Q: What does DFT-r2SCAN give for the Bi2CaPd4 (100) surface [P42/mnm, #136] (slab thickness = 12.0 Å)?
A: The work function Φ is 3.60 eV.

Q: What does DFT-PBEsol give for the Co5Ni (10-10) surface [P-62m, #189] (slab thickness = 11.1 Å)?
A: The work function Φ is 4.53 eV.

Task: estimate the DFT-r2SCAN result for the C5OTi6 (010) surface [C2/m, #12] (slab thickness = 13.6 Å).
Answer: work function Φ 3.92 eV

Task: estimate the DFT-r2SCAN result for the Rh8Sn (100) surface [I4/mmm, #139] (slab thickness = 8.1 Å).
Answer: work function Φ 4.30 eV

Q: What does DFT-PBEsol give for the Al2InPd8 (100) surface [C2/m, #12] (slab thickness = 12.9 Å)?
A: The work function Φ is 4.50 eV.

Q: What does GAM give for the AgAuCuIn3 (110) surface [C2/m, #12] (slab thickness = 14.1 Å)?
A: The work function Φ is 4.02 eV.

Task: estimate the mBEEF result for the GeIrTi (001) surface [Pnma, #62] (slab thickness = 3.7 Å).
Answer: work function Φ 3.80 eV

Q: What does DFT-HSE06 give for a thin film exposing the (001) face of Ir2Rh (approximately 11 Å thick, with Au on the outermost Rh sites)?
A: The work function Φ is 5.55 eV.